r2SCAN+rVV10 run on PbS (space group P4/mnc) finished: magnetic moment per atom = 0.00 μB per atom
DFT (r2SCAN) run on barium ferrate (space group Pnma) finished: magnetic moment per atom = 0.00 μB per atom
DD-RSH-CAM run on Na2S2O7 (space group P-1) finished: theoretical Eg^dir − Eg (DD-RSH-CAM) = 0.15 eV
DFT (r2SCAN) run on NaCaP (space group F-43m) finished: theoretical direct band gap = 2.33 eV
DFT (r2SCAN) run on FePt2 (space group I4/mmm) finished: formation enthalpy = -0.31 eV/atom
r2SCAN+rVV10 run on ordered GaSb0.2As0.8 (3 1 2) surface (space group I-4) finished: surface formation energy = 0.81 J/m²
DFT (r2SCAN) run on Ru4Zn2Si3 (space group I4/mmm) finished: magnetic moment per atom = 0.00 μB per atom
the study of adsorption in HSE06+D4 (starting from r2SCAN's structures) run on VO (space group Pmmn), (010) surface finished: HSE06-D4 adsorption energy of CO = -1.23 eV, HSE06-D4 adsorption energy of H2O = -0.70 eV, E_ads(CO) − E_ads(H2O) (HSE06+D4) = -0.53 eV
DFT (r2SCAN) run on Mg2GeSeBrCl3 (space group P-3m1) finished: bulk elastic modulus = 15 GPa
DFT (r2SCAN) run on BaLa3Sb3 (space group R3c) finished: cell volume per atom = 34.7 Å³/atom
DFT (r2SCAN) run on Mn2Fe2Rh5Hg3 (space group P4/mmm) finished: calculated density = 11.04 g/cm³, formation energy ΔEcp relative to the most competing phases = 122 meV per atom, cohesive energy = 3.84 eV/atom, N(EF) = 0.43 per eV per atom
hybrid DFT (HSE06) run on Rb4Tl2PbHg8CdS16 (space group P1) finished: theoretical band gap = 2.35 eV
hybrid DFT (HSE06) run on CsBa6Ti3Ru2O18 (space group P-3m1) finished: theoretical band gap = 0.00 eV
r2SCAN+U run on Ag11V4O16 (space group P1) finished: calculated density = 6.00 g/cm³, formation energy ΔEcp relative to the most competing phases = 14 meV per atom, N(EF) = 0.32 per eV per atom
r2SCAN+rVV10 run on rock-salt thorium monocarbide finished: cell volume per atom = 19.1 Å³/atom
DFT (r2SCAN) run on RbCrO2 (space group R-3m) finished: cell volume per atom = 13.0 Å³/atom
a learned potential, on a structure that the potential relaxed and DFT didn't run on ordered Ba0.5Sr0.5Sc2Au3Ge3 (space group P3) finished: volume of the MLFF-optimized structure without DFT optimization = 20.48 Å³/atom, formation energy from a machine-learning potential on its own relaxed structure without DFT relaxation = -0.660 eV/atom, energy relative to competing phases from a machine-learning potential, on a geometry optimized with the potential but not with DFT = 79 meV per atom
G0W0@r2SCAN (with r2SCAN's spin-orbit coupling added) run on SeO2 (space group Ama2) finished: smallest direct bandgap in single-shot GW (G₀W₀) with spin–orbit effects = 5.96 eV, theoretical Eg,dir − Eg (G0W0+SOC) = 0.32 eV
DFT (r2SCAN) run on Ca2Ge4O9 (space group P-1) finished: calculated density = 4.05 g/cm³, formation energy ΔEcp relative to the most competing phases = 57 meV per atom, cohesive energy = 5.21 eV/atom
DFT (r2SCAN) run on cubic lutetium pyrogermanate finished: theoretical band gap = 4.10 eV
DFT (r2SCAN) run on Ac5RuS4 (space group P6_3/mmc) finished: cell volume per atom = 29.0 Å³/atom
hybrid DFT (HSE06) run on MgNiZrTi3O10 (space group P2/m) finished: formation enthalpy = -2.99 eV/atom
DFT (r2SCAN) run on BaLaThSc2SiSbS (space group P4/nmm) finished: formation enthalpy = -1.20 eV/atom
DFT (r2SCAN) run on lanthanum monoxide (space group P-3m1) finished: theoretical band gap = 0.00 eV; vs expt.: LaO (NaCl type, Fm-3m): band gap 0 eV (metallic, no gap)